DFT results

[r2SCAN] amorphous InGaZnO4 of low density (5.24 g/cm³), O atom (bonded to 1 In, 1 Ga and 1 Zn; 3.22 Å from the defect) at interstitial H (charge -1; as H on metal; nearest metals In at 1.8 Å, In at 2.8 Å, Ga at 3.0 Å, Zn at 3.2 Å and In at 3.3 Å) (remark: such values missed their lab check; a learned potential made the glass; usually not the lowest form at this charge; includes a lasting rearrangement of the glass): nuclear quadrupole coupling constant C_Q of ¹⁷O = 5.61 MHz, electric field gradient asymmetry parameter = 0.10